Formula & Symmetry & Theory & Remark & Formation energy [eV per atom] \\
\hline
tetragonal GaNb2Ti & P4/mmm & r2SCAN+SOC & - & -0.29 \\
orthorhombic sodium tetrathiophosphate (Na3PS4) & Pmn21 & r2SCAN+D3(BJ)-ATM & doubtful: it includes the strain energy of another functional's geometry & -1.06 \\
trigonal P2Sb2TaTi3 & P3m1 & PBEsol & - & -0.87 \\
monoclinic ordered Ga0.2In0.8As & Cm & MACE-MPA-0 (machine-learned potential) & - & -0.26 \\